Simulation summary

Within r²SCAN+rVV10, the reaction SnH4(g) + H* → SnH3* + H2(g) (exchange with a surface group; the two bonds swap partners) at a surface Ge atom on H-covered Ge(001)-2×1 (2.56 nm² cell) is found to have a Sn-Ge bond length of the newly formed bond in the product of 2.61 Å.